Relaxed structures from a DFT study of Ga on Hf's site near the interface of amorphous HfO2 on amorphous InGa3Zn2O8

They can include metastable forms and reference structures, such as a clean host or a free molecule. Learned potentials proposed many of the starting structures, and made any amorphous part.

A periodic cell (Ga31Hf39In10O160Zn20, charge -1), relaxed in HSE06:
260
Lattice="11 0 0 0 11 0 0 0 25.96" pbc="T T T"
O 6.329 8.37 0.007
Ga 0.899 4.852 0.161
O 0.644 1.324 0.365
Ga 1.83 9.341 0.556
O 4.531 5.755 0.737
O 4.313 10.985 0.655
O 0.592 8.009 0.79
O 10.292 5.841 0.93
O 3.477 8.462 0.906
Zn 4.768 1.892 0.984
In 9.746 2.445 1.088
O 7.713 9.96 1.322
Zn 7.292 0.855 1.709
O 1.842 5.493 1.665
O 7.2 5.859 1.714
Zn 7.093 7.965 1.793
In 9.776 9.821 1.845
O 1.019 10.345 1.932
Ga 1.392 1.281 2.121
O 6.225 2.621 2.139
Zn 5.713 4.581 2.087
Ga 4.511 9.778 2.091
O 3.146 2.015 2.171
Ga 0.517 6.756 2.252
O 0.582 3.01 2.385
In 3.471 6.768 2.438
O 9.046 7.783 2.36
O 9.347 0.871 2.476
O 8.911 3.728 2.554
Ga 8.901 5.616 2.554
Zn 2.618 3.833 2.685
O 5.226 8.082 2.862
O 5.769 0.057 2.987
O 1.714 7.85 3.135
O 4.218 4.912 3.359
O 10.6 5.78 3.539
O 3.329 10.168 3.453
Zn 7.558 2.878 3.629
Zn 4.031 1.007 3.704
Ga 1.499 9.659 3.721
Ga 0.148 4.051 3.875
O 10.27 9.657 3.987
O 1.159 0.751 4.066
O 8.197 6.053 4.324
In 10.073 0.797 4.516
O 1.882 4.263 4.544
In 9.037 7.969 4.507
Ga 6.744 10.676 4.479
Ga 5.444 7.893 4.71
O 7.091 8.908 4.677
O 8.009 1.003 4.944
O 3.465 6.903 4.864
O 10.237 2.961 5.037
O 6.572 3.615 5.055
Ga 3.434 5.062 5.134
O 3.658 1.975 5.263
Ga 7.216 5.205 5.593
O 1.579 9.303 5.567
O 5.91 6.473 5.732
O 5.851 0.269 5.962
In 1.87 1.297 6.015
Zn 5.046 2.932 6.141
Ga 2.737 8.034 6.093
O 4.541 8.72 6.294
O 9.708 7.918 6.463
O 10.794 0.358 6.571
Zn 10.992 9.348 6.694
Ga 7.436 1.155 6.786
Ga 10.399 3.419 6.809
O 4.037 4.557 6.805
Ga 4.702 10.404 7.07
O 10.522 5.175 7.244
O 1.02 2.683 7.32
O 7.935 5.168 7.314
O 2.993 0.037 7.366
Zn 5.621 7.278 7.417
O 6.271 2.369 7.536
O 9.061 2.352 7.59
Ga 9.089 6.618 7.617
O 2.012 7.457 7.674
O 8.302 10.77 7.745
Ga 9.88 0.68 8.228
Zn 0.897 5.927 8.232
O 7.376 7.668 8.226
O 5.744 10.371 8.557
Ga 4.187 4.707 8.725
O 0.384 9.829 8.659
In 7.626 3.599 8.816
Ga 7.422 9.449 8.831
O 4.499 6.721 8.879
Ga 2.167 10.395 8.89
Zn 1.734 2.687 9.032
Zn 5.479 1.493 9.138
O 3.725 2.926 9.142
O 10.171 6.903 9.2
Ga 2.805 7.442 9.413
O 5.948 4.699 9.476
O 2.336 5.513 9.555
O 3.41 9.219 9.56
O 7.242 1.845 9.859
O 1.926 0.817 9.981
Ga 10.683 8.716 10.004
O 9.947 1.018 10.066
O 8.908 9.344 10.097
In 6.32 6.661 10.154
O 6.389 8.861 10.476
O 8.79 4.193 10.553
O 1.301 7.861 10.586
O 4.788 0.708 10.72
Ga 9.539 5.883 10.675
Ga 4.821 9.896 10.663
O 1.13 3.216 10.78
Ga 8.292 1.004 11.007
Zn 0.501 0.429 11.189
In 3.34 2.073 11.159
O 8.133 6.885 11.171
Ga 1.828 4.934 11.346
O 3.452 4.073 11.743
O 10.961 5.352 11.678
Ga 7.914 8.872 11.668
O 0.008 9.591 11.846
O 5.178 6.601 11.881
In 10.398 3.079 12.072
O 7.714 10.738 12.215
Zn 7.762 4.01 12.372
O 4.436 9.353 12.36
O 8.428 2.116 12.505
Ga 4.763 5.002 12.547
Ga 1.076 8.058 12.494
O 2.03 6.354 12.779
O 2.922 1.078 12.907
O 0.11 1.25 12.917
O 6.061 3.867 13.12
Zn 5.652 8.057 13.15
O 7.554 8.281 13.346
O 10.544 7.428 13.442
O 1.028 3.687 13.482
Zn 10.288 10.447 13.468
O 9.299 4.433 13.574
Zn 3.396 10.275 13.587
Hf 0.095 5.504 13.856
O 2.073 8.666 14.022
Hf 7.423 0.941 14.083
Hf 1.77 2.002 14.216
O 4.186 5.283 14.32
Zn 8.905 7.535 14.489
Hf 3.103 6.951 14.655
O 8.82 10.788 14.77
O 5.727 1.896 14.937
O 4.89 7.915 14.924
O 0.269 10.532 15.123
Hf 5.307 3.852 15.2
O 6.145 10.491 15.21
O 8.589 2.281 15.273
O 1.558 5.762 15.277
O 3.028 10.869 15.408
O 3.139 2.888 15.486
Ga 8.701 4.215 15.586
O 6.962 4.987 15.592
O 9.972 5.71 15.612
O 0.728 1.867 15.92
Hf 9.952 0.907 16.105
O 8.027 7.867 16.143
Hf 1.494 9.422 16.175
Hf 4.747 0.574 16.279
Hf 6.19 8.732 16.332
O 2.696 7.701 16.554
O 10.939 8.01 16.749
Hf 0.568 6.048 17.006
O 0.131 3.971 17.093
Hf 1.942 2.976 17.242
O 5.287 3.956 17.197
O 4.764 9.763 17.441
O 8.479 4.278 17.508
O 10.027 10.383 17.534
O 5.5 7.186 17.562
O 6.077 1.15 17.716
Hf 6.832 5.54 17.775
Hf 9.107 8.484 17.785
O 3.56 1.741 17.882
O 9.546 1.799 17.902
O 2.142 10.053 17.91
O 2.232 4.896 17.975
O 7.37 9.592 17.993
Hf 3.675 8.087 18.374
O 1.108 1.7 18.678
O 8.223 6.802 18.676
Hf 10.021 3.627 18.753
Hf 5.323 2.771 18.859
O 10.767 5.765 18.886
O 1.716 7.569 19.069
Hf 6.606 0 19.345
Hf 2.737 0.436 19.347
Hf 10.226 0.439 19.253
O 6.143 4.695 19.464
O 3.88 6.427 19.63
O 10.112 8.391 19.584
O 7.017 2.077 19.863
Hf 1.816 5.646 19.872
O 4.723 0.928 20.028
O 3.559 9.427 20.001
O 8.833 4.494 20.145
O 0.871 10.7 20.215
O 8.507 10.793 20.16
O 0.779 3.917 20.258
O 4.199 3.418 20.435
Hf 9.455 6.437 20.401
O 9.919 2.086 20.465
Hf 0.895 8.712 20.556
O 6.266 9.78 21.006
O 2.415 1.572 21.148
Hf 4.764 5.311 21.133
Hf 7.676 3.292 21.313
O 0.4 6.745 21.297
O 8.121 7.661 21.351
Hf 0.626 2.36 21.476
O 2.694 5.588 21.712
Hf 4.455 9.039 21.835
Hf 8.203 9.601 21.851
Hf 4.248 1.993 22.009
O 6.633 4.891 22
O 5.349 7.172 21.994
O 10.33 9.45 21.983
O 2.352 8.415 22.071
O 9.112 5.59 22.399
O 6.257 2.149 22.521
O 4.263 10.944 22.527
O 4.247 3.956 22.895
Hf 7.266 6.645 22.926
O 8.711 2.803 22.98
Hf 1.689 6.757 23.044
O 0.486 3.477 23.121
O 0.47 0.936 23.226
O 7.28 8.678 23.519
O 8.738 10.739 23.53
Hf 10.739 10.162 23.78
Hf 9.668 4.383 23.89
O 3.193 1.692 24.033
O 0.401 8.203 23.969
O 4.312 8.907 24.011
Hf 7.122 2.198 24.413
O 3.15 6.351 24.389
O 0.355 5.784 24.486
O 5.832 5.956 24.477
Hf 1.288 2.18 24.648
Hf 3.954 10.841 24.55
O 6.107 0.293 24.688
O 8.563 6.491 24.674
Hf 4.168 4.479 24.763
O 1.943 10.279 24.959
O 8.058 3.905 25.099
Hf 7.538 9.948 25.153
O 5.437 3.002 25.403
Hf 10.244 7.348 25.374
Hf 4.67 7.449 25.355
O 10.706 3.495 25.534
O 2.358 3.823 25.457
O 9.65 9.39 25.537
Zn 7.254 5.488 25.809
O 8.23 1.277 25.9

A periodic cell (Ga31Hf39In10O160Zn20, charge -1), relaxed in HSE06:
260
Lattice="11 0 0 0 11 0 0 0 25.96" pbc="T T T"
O 6.308 8.359 0.003
Ga 0.886 4.849 0.154
O 0.642 1.335 0.379
Ga 1.816 9.35 0.552
O 4.521 5.75 0.732
O 4.302 10.984 0.661
O 0.541 8.046 0.805
O 10.274 5.844 0.934
O 3.459 8.455 0.901
Zn 4.76 1.891 0.977
In 9.752 2.433 1.09
O 7.699 9.958 1.309
Zn 7.284 0.849 1.693
O 1.829 5.494 1.656
O 7.193 5.85 1.697
Zn 7.078 7.957 1.786
In 9.769 9.809 1.832
O 1.026 10.352 1.941
Ga 1.397 1.278 2.13
O 6.212 2.62 2.136
Zn 5.697 4.581 2.058
Ga 4.498 9.771 2.089
O 3.148 2.016 2.183
Ga 0.509 6.758 2.247
O 0.587 3.007 2.401
In 3.466 6.762 2.429
O 9.026 7.784 2.351
O 9.347 0.855 2.474
O 8.906 3.717 2.548
Ga 8.901 5.605 2.525
Zn 2.613 3.835 2.692
O 5.215 8.075 2.862
O 5.765 0.051 2.987
O 1.715 7.839 3.131
O 4.219 4.911 3.362
O 10.595 5.779 3.538
O 3.331 10.158 3.464
Zn 7.541 2.878 3.61
Zn 4.032 1.001 3.708
Ga 1.5 9.645 3.725
Ga 0.153 4.054 3.887
O 10.28 9.635 3.98
O 1.164 0.739 4.082
O 8.186 6.043 4.292
In 10.077 0.782 4.506
In 9.036 7.953 4.497
Ga 6.736 10.647 4.47
O 1.888 4.268 4.558
Ga 5.426 7.878 4.712
O 7.082 8.882 4.681
O 8.014 0.956 4.946
O 3.464 6.901 4.881
O 10.245 2.949 5.04
O 6.595 3.568 5.088
Ga 3.447 5.058 5.147
O 3.67 1.946 5.287
Ga 7.211 5.193 5.551
O 1.591 9.286 5.577
O 5.894 6.441 5.715
O 5.851 0.232 5.972
In 1.884 1.249 6.03
Ga 2.746 8.022 6.127
Zn 5.053 2.906 6.165
O 4.555 8.695 6.332
O 9.712 7.891 6.457
O 10.79 0.317 6.562
Zn 0.004 9.307 6.696
Ga 7.426 1.098 6.768
Ga 10.424 3.392 6.81
O 4.059 4.534 6.82
Ga 4.719 10.38 7.113
O 1.026 2.631 7.335
O 10.523 5.141 7.277
O 7.932 5.18 7.269
Zn 5.635 7.227 7.416
O 3.002 10.998 7.391
O 6.296 2.317 7.573
O 9.063 2.319 7.572
Ga 9.098 6.609 7.629
O 2.022 7.431 7.704
O 8.285 10.753 7.775
Ga 9.889 0.635 8.198
O 7.38 7.643 8.224
Zn 0.892 5.906 8.275
O 5.759 10.392 8.603
In 7.661 3.607 8.687
O 0.391 9.792 8.664
Ga 4.184 4.677 8.757
O 4.511 6.668 8.883
Ga 7.423 9.412 8.852
Ga 2.176 10.35 8.914
Zn 1.732 2.667 9.054
Zn 5.437 1.567 9.196
O 3.733 2.896 9.157
O 10.176 6.876 9.221
Ga 2.82 7.401 9.447
O 5.978 4.654 9.525
O 2.335 5.474 9.588
O 3.429 9.183 9.588
O 1.903 0.782 9.982
O 9.885 0.978 10.023
Ga 10.697 8.685 10.022
O 7.148 2.061 10.106
O 8.922 9.314 10.105
In 6.304 6.646 10.188
O 8.812 4.171 10.429
O 6.408 8.842 10.479
O 1.311 7.821 10.606
O 4.761 0.712 10.747
Ga 9.525 5.85 10.703
Ga 4.845 9.894 10.677
O 1.113 3.155 10.807
Ga 8.297 0.952 11.012
Zn 0.444 0.432 11.16
In 3.261 2.016 11.229
O 8.125 6.868 11.161
Ga 1.802 4.853 11.389
Zn 7.264 3.506 11.598
O 3.463 4.034 11.723
O 10.929 5.289 11.73
Ga 7.94 8.826 11.68
O 5.072 6.675 11.857
O 0.028 9.57 11.854
In 10.294 3.133 12.174
O 7.723 10.697 12.216
O 4.531 9.38 12.389
O 8.376 2.11 12.501
Ga 4.686 5.067 12.521
Ga 1.088 8.01 12.509
O 2.058 6.3 12.809
O 2.834 0.947 12.937
O 10.995 1.256 12.853
O 6.142 4.066 12.96
Zn 5.698 8.054 13.187
O 10.574 7.376 13.446
O 7.601 8.24 13.362
O 1.143 3.631 13.479
Zn 10.332 10.395 13.491
Zn 3.459 10.211 13.639
O 9.533 4.3 13.811
Hf 0.2 5.476 13.938
O 2.092 8.632 14.028
Hf 7.447 0.875 14.124
Hf 1.596 1.844 14.204
O 4.252 5.286 14.35
Zn 8.891 7.395 14.536
O 5.761 2.026 14.736
Hf 3.161 6.974 14.706
O 8.911 10.727 14.787
O 4.915 7.976 14.959
O 0.516 10.787 15.022
Hf 5.639 4.022 15.051
O 8.519 2.218 15.325
O 6.121 10.631 15.281
O 1.663 5.728 15.361
O 3.12 2.506 15.504
O 7.173 5.152 15.522
O 3.246 10.652 15.519
Ga 8.868 4.238 15.611
O 10.044 5.869 15.67
O 0.575 2.057 15.929
Hf 9.935 0.942 16.134
Hf 4.632 0.981 16.129
O 7.971 7.91 16.155
Hf 1.534 9.485 16.186
Hf 6.185 8.869 16.418
O 2.73 7.75 16.585
O 10.992 8.096 16.698
O 5.397 3.923 17.035
O 0.134 4.088 17.116
Hf 0.65 6.15 17.065
Hf 1.912 3.008 17.215
O 8.509 4.296 17.488
O 5.504 7.192 17.529
O 10.149 10.41 17.503
O 5.989 1.204 17.63
Hf 6.89 5.627 17.742
Hf 9.163 8.514 17.729
O 3.544 1.84 17.912
O 9.506 1.809 17.93
O 4.955 9.726 17.909
O 7.505 9.703 17.903
O 2.153 10.111 17.913
O 2.273 4.89 18.031
Hf 3.703 8.099 18.422
O 1.097 1.799 18.657
O 8.26 6.855 18.655
Hf 5.32 2.841 18.802
Hf 10.034 3.653 18.759
O 10.771 5.796 18.902
O 1.688 7.544 19.006
Hf 6.431 10.935 19.217
Hf 10.096 0.415 19.283
Hf 2.689 0.503 19.344
O 6.086 4.778 19.367
O 10.145 8.453 19.545
O 3.879 6.501 19.686
O 6.949 2.098 19.812
Hf 1.799 5.644 19.901
O 4.662 0.935 20.016
O 8.813 4.529 20.128
O 3.296 9.431 20.096
O 8.376 10.799 20.131
O 0.798 10.782 20.207
O 0.723 3.943 20.305
O 4.215 3.442 20.418
Hf 9.472 6.477 20.399
O 9.855 2.097 20.476
Hf 0.977 8.768 20.511
O 6.164 9.73 20.937
Hf 4.771 5.321 21.13
O 2.391 1.614 21.161
Hf 7.692 3.248 21.27
O 0.415 6.803 21.272
O 8.09 7.671 21.322
Hf 0.583 2.343 21.483
O 2.683 5.594 21.728
Hf 8.12 9.613 21.808
O 6.658 4.886 21.941
Hf 4.394 9.037 21.855
O 10.27 9.48 21.938
Hf 4.251 1.998 21.977
O 5.325 7.167 22.02
O 2.307 8.433 22.143
O 9.139 5.629 22.401
O 6.264 2.143 22.502
O 4.251 10.952 22.526
O 4.26 3.956 22.88
Hf 7.25 6.646 22.907
O 8.718 2.798 22.962
Hf 1.652 6.761 23.048
O 0.48 3.47 23.125
O 0.436 0.934 23.227
O 7.226 8.68 23.491
O 8.672 10.746 23.501
Hf 10.667 10.16 23.733
Hf 9.662 4.381 23.87
O 3.182 1.703 24.033
O 0.343 8.208 23.957
O 4.296 8.917 24.013
Hf 7.121 2.199 24.398
O 3.123 6.35 24.394
O 0.332 5.792 24.497
O 5.809 5.948 24.461
Hf 1.278 2.17 24.647
Hf 3.938 10.856 24.552
O 6.092 0.303 24.697
Hf 4.154 4.47 24.746
O 8.527 6.526 24.672
O 1.944 10.291 24.965
O 8.035 3.926 25.053
Hf 7.503 9.931 25.136
Hf 4.647 7.442 25.34
O 5.428 3.004 25.398
Hf 10.21 7.356 25.373
O 10.687 3.497 25.53
O 2.342 3.821 25.45
O 9.605 9.397 25.511
Zn 7.232 5.494 25.791
O 8.226 1.303 25.9

A periodic cell (Ga31Hf39In10O160Zn20, net moment 1 μB), relaxed in HSE06:
260
Lattice="11 0 0 0 11 0 0 0 25.96" pbc="T T T"
O 6.315 8.355 0
Ga 0.875 4.847 0.17
O 0.641 1.334 0.384
Ga 1.81 9.347 0.562
O 4.519 5.745 0.727
O 4.293 10.985 0.66
O 0.55 8.03 0.805
O 10.267 5.838 0.939
O 3.457 8.458 0.906
Zn 4.753 1.891 0.99
In 9.746 2.435 1.1
O 7.693 9.962 1.307
Zn 7.279 0.851 1.7
O 1.825 5.494 1.665
O 7.186 5.854 1.701
Zn 7.073 7.961 1.795
In 9.762 9.814 1.843
O 1.013 10.35 1.943
Ga 1.39 1.278 2.141
O 6.21 2.619 2.137
Zn 5.698 4.58 2.074
Ga 4.491 9.775 2.097
O 3.141 2.017 2.188
Ga 0.504 6.758 2.258
O 9.025 7.788 2.349
O 0.578 3.01 2.401
In 3.458 6.763 2.442
O 9.335 0.858 2.478
Ga 8.892 5.603 2.534
O 8.893 3.717 2.551
Zn 2.612 3.835 2.701
O 5.207 8.076 2.865
O 5.756 0.052 2.989
O 1.709 7.843 3.137
O 4.216 4.915 3.367
O 10.586 5.779 3.543
O 3.319 10.163 3.466
Zn 7.537 2.872 3.621
Zn 4.026 1.002 3.716
Ga 1.49 9.646 3.732
Ga 0.149 4.055 3.891
O 10.27 9.639 3.988
O 1.154 0.741 4.083
O 8.175 6.047 4.294
In 10.066 0.785 4.512
In 9.027 7.956 4.5
Ga 6.726 10.649 4.474
O 1.883 4.267 4.562
Ga 5.418 7.88 4.718
O 7.073 8.884 4.681
O 8.001 0.963 4.946
O 3.453 6.902 4.886
O 10.234 2.953 5.041
O 6.585 3.571 5.091
Ga 3.44 5.06 5.156
O 3.662 1.953 5.289
Ga 7.2 5.197 5.553
O 1.582 9.288 5.583
O 5.883 6.444 5.72
O 5.842 0.233 5.976
In 1.876 1.257 6.03
Ga 2.734 8.021 6.133
Zn 5.044 2.912 6.169
O 4.544 8.695 6.339
O 9.697 7.897 6.461
O 10.779 0.321 6.564
Zn 10.99 9.312 6.694
Ga 7.414 1.106 6.767
Ga 10.412 3.397 6.81
O 4.051 4.538 6.832
Ga 4.706 10.382 7.112
O 1.016 2.639 7.33
O 10.506 5.144 7.287
O 7.915 5.186 7.276
O 2.991 0.006 7.392
Zn 5.622 7.226 7.422
O 6.284 2.322 7.578
O 9.051 2.324 7.573
Ga 9.085 6.613 7.63
O 2.01 7.43 7.711
O 8.268 10.759 7.781
Ga 9.875 0.64 8.197
O 7.366 7.646 8.235
Zn 0.882 5.902 8.277
O 5.739 10.396 8.611
In 7.652 3.612 8.685
O 0.375 9.801 8.669
Ga 4.177 4.68 8.767
O 4.501 6.665 8.897
Ga 7.409 9.417 8.852
Ga 2.161 10.355 8.91
Zn 1.716 2.678 9.05
Zn 5.431 1.555 9.194
O 3.721 2.899 9.167
O 10.158 6.886 9.225
Ga 2.802 7.401 9.455
O 5.974 4.65 9.555
O 2.318 5.483 9.606
O 3.408 9.184 9.589
O 1.895 0.79 9.981
O 9.871 0.986 10.023
Ga 10.681 8.686 10.018
O 7.139 2.065 10.101
O 8.911 9.324 10.116
In 6.289 6.651 10.199
O 8.808 4.176 10.445
O 6.391 8.845 10.483
O 1.287 7.834 10.621
Ga 9.509 5.868 10.706
Ga 4.827 9.895 10.668
O 4.764 0.714 10.764
O 1.065 3.172 10.787
Ga 8.286 0.958 11.009
Zn 0.43 0.441 11.149
In 3.258 2.014 11.215
O 8.109 6.879 11.182
Ga 1.775 4.846 11.4
Zn 7.224 3.502 11.578
O 3.439 4.027 11.732
O 10.913 5.327 11.743
Ga 7.918 8.839 11.679
O 5.061 6.66 11.879
O 0.022 9.586 11.886
In 10.249 3.17 12.126
O 7.7 10.711 12.216
O 4.491 9.366 12.378
O 8.353 2.12 12.5
Ga 4.674 5.046 12.526
Ga 1.065 8.021 12.52
O 10.956 1.288 12.833
O 2.048 6.321 12.831
O 2.776 0.949 12.919
O 6.13 4.047 12.972
Zn 5.665 8.058 13.186
O 1.142 3.67 13.428
O 7.561 8.278 13.366
O 10.561 7.385 13.494
Zn 10.355 10.44 13.503
Zn 3.428 10.232 13.608
O 9.515 4.321 13.811
Hf 0.19 5.478 13.96
Hf 7.445 0.867 14.104
O 2.062 8.641 14.054
Hf 1.532 1.875 14.155
O 4.229 5.238 14.364
Zn 8.888 7.488 14.508
O 5.745 1.989 14.741
Hf 3.145 6.942 14.682
O 8.936 10.749 14.78
O 4.898 7.936 14.97
Hf 5.639 3.992 15.052
O 0.562 10.907 15.063
O 8.48 2.23 15.327
O 6.154 10.595 15.279
O 1.664 5.716 15.379
O 3.082 2.365 15.495
O 3.304 10.56 15.518
Ga 8.844 4.245 15.586
O 7.159 5.139 15.55
O 10.116 5.808 15.741
O 0.456 2.256 15.86
Hf 4.681 0.897 16.145
Hf 9.919 0.995 16.135
Hf 1.574 9.507 16.139
O 7.981 7.888 16.151
Hf 6.172 8.834 16.41
O 2.67 7.684 16.595
O 10.976 8.162 16.66
O 5.367 3.889 17.032
Hf 0.704 6.297 17.067
Hf 1.961 2.852 17.177
O 0.393 4.154 17.3
O 8.593 4.304 17.478
O 10.079 10.437 17.491
O 6.042 1.183 17.637
O 5.503 7.17 17.551
Hf 6.906 5.618 17.745
Hf 9.141 8.527 17.734
O 4.922 9.724 17.846
O 3.593 1.781 17.918
O 9.554 1.86 17.94
O 7.469 9.657 17.923
O 2.186 10.031 17.91
O 2.242 4.813 18.03
Hf 3.684 8.087 18.409
O 1.128 1.633 18.546
O 8.25 6.85 18.661
Hf 5.346 2.813 18.805
Hf 10.041 3.67 18.833
O 10.765 5.813 18.899
O 1.665 7.522 18.993
Hf 6.469 10.936 19.241
Hf 2.733 0.431 19.348
Hf 10.142 0.418 19.264
O 6.115 4.748 19.358
O 10.143 8.449 19.54
O 3.814 6.402 19.628
O 6.976 2.082 19.824
O 4.69 0.907 20.02
Hf 1.763 5.642 19.953
O 3.332 9.388 20.09
O 8.413 10.794 20.122
O 8.814 4.527 20.152
O 0.825 10.753 20.211
O 0.749 3.895 20.277
O 4.237 3.418 20.417
Hf 9.456 6.49 20.402
O 9.904 2.091 20.466
Hf 0.958 8.756 20.529
O 6.185 9.74 20.955
O 2.397 1.605 21.122
Hf 4.75 5.302 21.134
Hf 7.659 3.256 21.298
O 0.409 6.781 21.279
O 8.086 7.678 21.321
Hf 0.596 2.317 21.523
O 2.668 5.59 21.747
Hf 8.138 9.618 21.814
O 6.636 4.891 21.943
Hf 4.41 9.036 21.87
O 10.296 9.463 21.945
Hf 4.245 1.991 21.989
O 5.31 7.163 21.98
O 2.304 8.427 22.139
O 9.121 5.634 22.401
O 6.255 2.146 22.508
O 4.244 10.952 22.529
O 4.247 3.958 22.878
Hf 7.244 6.652 22.912
O 8.714 2.802 22.96
O 0.481 3.478 23.128
Hf 1.65 6.767 23.082
O 0.446 0.933 23.23
O 7.223 8.683 23.486
O 8.693 10.737 23.503
Hf 10.686 10.152 23.75
Hf 9.652 4.39 23.879
O 3.174 1.701 24.026
O 0.344 8.201 23.97
O 4.296 8.913 24.016
Hf 7.111 2.2 24.414
O 3.12 6.355 24.402
O 0.322 5.789 24.504
O 5.803 5.956 24.451
Hf 3.93 10.853 24.56
O 6.089 0.299 24.693
Hf 1.275 2.179 24.665
O 8.523 6.522 24.671
Hf 4.151 4.474 24.756
O 1.931 10.282 24.964
O 8.024 3.93 25.053
Hf 7.505 9.935 25.14
O 5.418 3 25.398
Hf 4.648 7.445 25.359
Hf 10.201 7.353 25.39
O 10.678 3.494 25.532
O 2.337 3.825 25.454
O 9.61 9.396 25.517
Zn 7.221 5.5 25.795
O 8.222 1.301 25.898
